Calculated properties

Within rev-vdW-DF2, the reaction cymene* + O* → cyclo[C(C(CH3)2)CHCHC(CH3)CHCH]* + OH* on Ru(10-11) (cymene: p-cymene) (remark: this method missed its lab check; the barrier may be too low, as DFT didn't follow the whole path) is found to have an activation barrier with respect to the separately adsorbed reactants of 1.28 eV.